[r²SCAN+rVV10] H2CoO2 (C2/m): a-axis length = 5.524 Å, b = 3.124 Å, cell length c = 4.516 Å